Calculated properties

1. SiMe3(NEt2) adsorbed on bare θ-TaN(0001), ending in Ta, coverage 1.12 per nm², intact: vdW-DF2 (remark: the same calculation in r2SCAN+rVV10 missed its lab check; the surface is metastable, as it has a lower form; at best metastable, as a reacted form is lower in r2SCAN+rVV10) adsorption energy (negative if bound) -0.53 eV
2. hydroxylated monoclinic HfO2(-111), with 2.3 terminal OH and 2.3 bridging OH per nm², O atom (bonded to Mo, and to Hf of the surface) of intact adsorbed MoO2Cl2, coverage 0.76 per nm²: HSE06 ΔSCF on r2SCAN+rVV10 geometries (remark: its lab check passed, but had no case like this) core-level O 1s binding energy (from the vacuum level of the adsorbate-free surface, calibrated to one measured line) 535.96 eV, core-level O 1s binding-energy shift (relative to the substrate's own line) 0.76 eV
3. Ir(111) clean surface, reaction SiHMe3 → SiMe3* + H* (dissociative adsorption), 1.02 nm² cell: r2SCAN+rVV10 (remark: not checked against measurements) reaction energy (from the separated reactants to the product) -1.92 eV, reaction energy (from the separated reactants to the product, at the best site found) -2.02 eV
4. Pd3Pb2As [Cmc21], r2SCAN structure, axes c < b < a: PBEsol + Boltzmann transport with a constant relaxation time (remark: the same calculation in r2SCAN missed its lab check on Hall coefficients for a constant mean free path) ordinary weak-field Hall coefficient at 295 K (negative if electron-like) (field along a) -3.71 ×10⁻¹⁰ m³/C, ordinary weak-field Hall coefficient at 295 K (negative if electron-like) (field along b) -1.38 ×10⁻¹⁰ m³/C, ordinary weak-field Hall coefficient at 295 K (negative if electron-like) (field along c) -4.55 ×10⁻¹⁰ m³/C, ordinary weak-field Hall coefficient at 295 K (negative if electron-like) (averaged over directions) -3.21 ×10⁻¹⁰ m³/C
5. amorphous mixed oxide of indium, gallium and zinc in the atomic proportions 1:1:4, O atom (neighbours Ga at 1.85 Å (which has 4 O), Zn at 1.93 Å (3 O), Zn at 2.23 Å (4 O), In at 2.37 Å (5 O); 3.3 Å from the defect) at an O vacancy (charge +1; the missing O was bonded to 4 Zn; nearest metals Zn at 1.9 Å, Zn at 1.9 Å, Zn at 2.7 Å, Zn at 2.7 Å and Zn at 3.4 Å): r2SCAN (remark: not checked against measurements; a learned potential made the glass; it may ionize in a larger cell; this form is never the stable one in HSE06) isotropic ¹⁷O hyperfine coupling -31.5 MHz, principal ¹⁷O hyperfine value (smallest in size) -23.4 MHz, principal ¹⁷O hyperfine value (middle in size) -23.5 MHz, principal ¹⁷O hyperfine value (largest in size) -47.7 MHz
6. reaction MoH2Cp2* + O* → MoH2(cyclo[CCHCHCHCH])(Cp)* + OH* on Mo(110) precovered with 11.4 O per nm², 1.75 nm² cell: harmonic transition-state theory on rev-vdW-DF2 (remark: this method missed its lab check on clean surfaces' barriers; the layer rearranges into a lower form than its reference; the layer has a lower arrangement that the search missed; the layer rearranges into a higher form than its reference, and a lower one may exist; may be too fast, as any rise to the separated fragments isn't counted) log10 of the forward rate constant in s⁻¹ (200 °C, per site at unit coverages) 0.2, log10 of the forward rate constant in s⁻¹ (300 °C, per site at unit coverages) 2.7, log10 of the forward rate constant in s⁻¹ (400 °C, per site at unit coverages) 4.5
7. pristine Cu(111), ordered monolayer of the sulfonic acid C6H6O3S (R-SO3H → RSO3* + ½ H2, R = phenyl): rev-vdW-DF2 (remark: not checked against measurements; a small difference, which magnifies errors) reaction energy per added molecule (on going from 3.64 to 4.55 per nm², negative if favourable) -1.8 eV, reaction energy per added molecule (on going from 4.55 to 5.21 per nm², negative if favourable) 2.9 eV
8. amorphous ternary oxide containing gallium and zinc in a mole ratio of 1 to 5, O atom (bonded to 3 Zn; to 4 Zn without the defect; 2.72 Å from the defect) at an O vacancy holding two H (charge +2; as one H on metal and a hydroxyl; the missing O was bonded to 2 Ga and 1 Zn; nearest metals Ga at 1.4 Å, Zn at 1.9 Å, Ga at 2.3 Å, Zn at 3.6 Å and Zn at 3.6 Å): r2SCAN (remark: such values missed their lab check; a learned potential made the glass; includes a lasting rearrangement of the glass) quadrupole coupling C_Q of ¹⁷O 4.94 MHz, field-gradient asymmetry η 0.50
9. Ag adatom on freestanding pristine h-BN monolayer, biaxially stretched by 2%, where it lands, in a periodic sheet of 72 atoms: r2SCAN+rVV10 highest filled level relative to the vacuum (on the atom's side) -4.54 eV, lowest empty level relative to the vacuum (on the atom's side) -3.26 eV
10. gas-phase reaction MoCl5I → MoCl5 + I: CCSD(T)//PBE0-D3(BJ) bond dissociation enthalpy at 298 K -6.2 kJ/mol
11. (101̄4) surface of NiCl₂, reaction Ni* + 2 Cl* + 2 Hdmae(g) → Ni vacancy + Ni(dmae)2(g) + 2 HCl(g) (dmae = 2-dimethylaminoethoxide) at a top Ni atom (originally bonded to 5 Cl), 1.44 nm² cell: HSE06-D3(BJ)//r2SCAN+rVV10 (remark: r2SCAN+rVV10 missed its lab check on which materials etch; another spin state is close in energy) overall reaction energy per atom removed 3.39 eV
12. gaseous RhOCl2⁺, triplet, cation of: dichlorooxorhodium: ωB97X-D3(BJ) (remark: a ground state's spin is unsure) Rh-O distance 1.625 Å, Rh-Cl distance (center to ligand) 2.109 Å, Cl-Rh-Cl angle 119 degrees, Cl-Rh-O angle 121 degrees